GaTi4C2S (P-6m2) was studied in r2SCAN+SOC, where its density of states N(E) averaged over approximately E_F ± 0.4 eV equals 0.325 states/eV per atom. Within HSE, a film with its surfaces parallel to the (001) planes of ZnNi4O5 (≈7-Å-thick layer, film plane {110} in the underlying cubic frame, outermost Ni exchanged for Mn) is found to have an ionization potential of 4.50 eV. Within GGA-PBEsol, Al5Cu2NiCoRu (Amm2) is found to have an E_form of -0.50 eV atom⁻¹. Within PBEsol+D3(BJ), the (110) CuKH2 surface (C2/m) (4.2 Å thick layer) is found to have a conduction band minimum below the vacuum level of 1.90 eV. Within revTPSS, a neutral Ge vacancy in LiLuPdGe (F-43m) (32-atom cell) is found to have a calculated energy separation between the highest filled and lowest empty states of 0.000 eV. Neutral interstitial Zr in TiZr2Mg2 (I4/mmm) (simulation box of 65 atoms) was studied in SOGGA, where its density of states N(E) averaged over approximately E_F ± 0.4 eV equals 0.814 states/eV per atom. Within HSE, the (010) surface of Au3Cu2In (Cmmm) (12.9 Å film) is found to have a density of states N(E) averaged over approximately E_F ± 0.2 eV of 0.258 states/eV per atom. The neutral Cd vacancy (site 3 of 3) in ordered Mg0.125Cd0.375Hg0.5Te (Pm) (32-atom supercell, elemental reference states) was studied in r²SCAN, where its formation energy equals 2.62 eV. Within r²SCAN, a film with its surfaces parallel to the (110) planes of InAgPtSc (~12 Å thick, outermost Ag replaced by Hg) (remark: doubtful) is found to have a density of states N(E) averaged over approximately E_F ± 0.2 eV of 0.472 states/eV per atom. ordered Ga0.6Al0.4P0.8Sb0.2 (Cm) was studied in PET-MAD-S 1.6 (machine-learned potential) (remark: without LO-TO splitting), where its highest phonon wavenumber at q = 0 (without LO–TO splitting) equals 428 cm^-1. Within r2SCAN+D4, a 2D sheet of Te2Se (R3m) (1-layer-thick film) is found to have a harmonic mean of the directional hole effective masses of 0.623 m_e. Within HSE06+D3, a 2D sheet of ordered W0.5Mo0.5S1.5Se0.5 (P2/m) (2-layer) is found to have a calculated band gap E_g of 1.93 eV. A Pb dopant on a Mg site in GaMg (Cmcm) (1/12 substitution) was studied in r²SCAN, where its density of states N(E) averaged over approximately E_F ± 0.4 eV equals 0.286 states/eV per atom. Within r²SCAN, the (110) AgKCsSb surface (Ama2) (10.2 Å thick layer) is found to have an E_surf of 0.40 J/m2. Within HISS, a sheet of W3MoS4Te4 is found to have an ionization potential of 5.55 eV. Within DFT-LDA, the (100) surface of CaCuP2 (Cmcm) (10.2 Å film) is found to have a work function of 3.86 eV.